Simulation summary

We ran PBEsol on a (110)-oriented surface of B2 HfIr (Pm$\bar{3}$m, No. 221) and found that its work function φ is 4.06 eV.

When W$_3$Ni$_3$C (Fd$\bar{3}$m, No. 227) is calculated with r2SCAN, the mass per unit volume is 14.75 g/cm^3, the E$_{compound}$ − E$_{competing}$ phases is 74 meV atom⁻¹, the cohesion energy is 6.51 eV/atom and the N(E$_F$) is 0.85 per eV per atom.

When LiSc3Al2 (Fd-3m) is calculated with r2SCAN, the atomic volume is 19.9 Å³ per atom.

When CuNiO2 (C2/m) is calculated with r2SCAN+U+rVV10, the mass per unit volume is 6.76 g/cm^3 and the E$_{compound}$ − E$_{competing}$ phases is 13 meV atom⁻¹.

When LiBiO$_2$ (Ibam, No. 72) is calculated with r2SCAN+rVV10, the enthalpy of formation is -1.64 eV/atom.

When La4AlN3 (I4mm) is calculated with r2SCAN, the bulk modulus B is 91 GPa.

We ran r2SCAN+rVV10 on a (101)-oriented surface of Sr$_2$HgBi (P4/mmm, No. 123) and found that its specific surface energy is 0.70 J m-2.

When Li$_6$InN$_3$ (C2/m, No. 12) is calculated with r2SCAN, the total magnetic moment per atom is 0.00 μB/atom.

We ran r2SCAN on TiNiRh$_2$ (Cmcm, No. 63) and found that its maximum local magnetic moment is 0.67 Bohr magnetons, its magnetisation μ$_{0M}$ is 0.22 T, its magnitude of the spin polarization at the Fermi level is 20 % and its energy by which FM order is favored over the best competing order is 22.4 meV per magnetic atom.

We ran r2SCAN on a (112)-oriented surface of ordered TaGa$_{2.5}$Al$_{0.5}$ (P$\bar{4}$m2, No. 115) (remark: on (112), C next to Ta, H to Ga and Ta) and found that its r2SCAN dissociative adsorption energy of CH$_4$ (adjacent fragments) is 0.00 eV.

We ran derived from HSE06, and from a hydrogen-like model (on r2SCAN+rVV10's band mass), and from the study of a defect (r2SCAN+rVV10, against HSE06's band edges) on O on N's site in CdZnSn2N4 (I-4) and found that its defect formation energy of the ionised donor at the conduction band edge is -0.31 eV.

We ran RPBE on a (0001)-oriented surface of Ni$_3$Pd$_2$Ga$_{10}$ (R$\bar{3}$m, No. 166) and found that its C adsorption energy (RPBE) is 3.72 eV, its ΔE$_{ads}$(CH$_3$) at the RPBE level is 0.68 eV and its ΔE_C* − ΔE_CH$_3$* from RPBE is 3.03 eV.